Al₉BaNi₂ in P6/mmm, zinc-for-aluminum substitution (Zn_Al) (2-fold site), substituted fraction x = 1/18 | MACE-MPA-0 (machine-learned potential) | substitution energy 0.19 eV
GaInSe₂ in Pmma, 2D sheet, 1-layer | r²SCAN+D3(BJ) | hole mass (harmonic mean over directions) 3.023 m_e
Ga₄La₃Pt₄ in C2/m | r²SCAN | density of states within about 0.4 eV of the Fermi level 0.469 states/eV per atom
Ta3Mo in P-1, neutral Ta-on-Mo antisite, 32-atom cell, Ta-rich | PET-MAD-S 1.6 (machine-learned potential) | defect formation energy -0.13 eV
NaErCl4 in P2/c | TASK | largest spin moment on one atom 2.882 μB
V2FeGa in Ama2, (110) surface, 7.5 Å film | PBEsol | mean distance to the nearest neighbour 2.336 Å | distance between the film's outermost nuclei 6.351 Å | shortest distance between two atoms 2.210 Å
AlGa₃N₃P in Pm, arsenic-for-nitrogen substitution (As_N) (site 1 of 3), substituted fraction x = 1/12 | r²SCAN | substitution energy 2.20 eV
As₄Ga₂MgSn in I4̄2m, cadmium-for-gallium substitution (Cd_Ga), substituted fraction x = 1/10 | r²SCAN | lattice constant a 5.870 Å | lattice constant c 11.76 Å | mean distance from the doped site to its 4 nearest neighbours 2.635 Å | change in volume per atom 0.969 %
Ru2Al3 in I4/mmm, Li substituting for Ru, 1 in 18 | r²SCAN+SOC | density of states within about 0.4 eV of the Fermi level 0.274 states/eV per atom
AsIn₈P₃Sb₄ in Pm, neutral arsenic on the antimony site (As_Sb) (site 1 of 4), 32-site supercell, all Δμ = 0 relative to the elemental phases | OFR2 (remark: doubtful: it includes the strain energy of another functional's geometry) | defect formation energy -0.27 eV
AsLa₈Si₅ in I4̄, neutral silicon monovacancy (V_Si) (site 1 of 2), 28-site supercell, all Δμ = 0 relative to the elemental phases | r²SCAN+SOC (remark: doubtful: it includes the strain energy of another functional's geometry) | defect formation energy 2.34 eV
Cd₄HgSe₈Zn₃ in Cm, neutral selenium monovacancy (V_Se) (site 5 of 8), 32-site supercell, all Δμ = 0 relative to the elemental phases | MS-B86bl (remark: doubtful: it includes the strain energy of another functional's geometry) | defect formation energy 2.79 eV
Pd3Ni7 in C2/m, (100) surface, 12.7 Å film | HSE03 | density of states within about 0.2 eV of the Fermi level 0.300 states/eV per atom | spin polarisation near the Fermi level -28.29 % | largest spin moment on one atom 1.210 μB
Ag₂AuPt in P6̄m2 | PBEsol | lowest optical phonon at the zone centre (negative if imaginary) 36.24 cm⁻¹
Al₄As₇Ga₄Sb in Cm, neutral aluminum monovacancy (V_Al) (site 1 of 4), periodic cell with 32 atoms | r²SCAN+rVV10 | calculated widest gap near the Fermi level 0.985 eV | calculated gap between filled and empty levels 0.000 eV
CN₃Zr₄(112̄0) slab in P3̄m1, d_slab = 4.8 Å | r²SCAN | work function 3.49 eV
TaW₇ in P4̄m2, titanium-for-tantalum substitution (Ti_Ta), substituted fraction x = 1/4 | HSE06 | density of states within about 0.4 eV of the Fermi level 0.447 states/eV per atom
Hf4Co7Ge6 in Im-3m, Ta substituting for Hf, 1 in 8 | r²SCAN+SOC | substitution energy 1.42 eV
cubic trivanadium silicide | HSE06 | density of states within about 0.4 eV of the Fermi level 0.962 states/eV per atom
Br₂FKSn in P2₁/m | SCAN | hole mass (harmonic mean over directions) 1.054 m_e
cadmium tin phosphide chalcopyrite, rhenium-for-cadmium substitution (Re_Cd), substituted fraction x = 1/10 | DD-PBE0 | calculated widest gap near the Fermi level 0.395 eV | largest spin moment on one atom 0.032 μB [measured: undoped CdSnP2 (I-42d): band gap = 1.2 eV]
CaF₄Mg in P4/mmm | PET-OMAD-S (machine-learned potential) | energy of mixing from CaF2 and MgF2 in the Fm-3m structure 38.39 meV/atom
Pb3SSe2 in P-1, neutral Pb vacancy (site 1 of 4), 24-atom cell, from the pure elements | r²SCAN+SOC (remark: doubtful: it includes the strain energy of another functional's geometry) | defect formation energy 2.20 eV
CaGeIr₂Si in I4mm | PET-OMat-S (machine-learned potential) (remark: without LO-TO splitting) | top optical phonon 395 cm⁻¹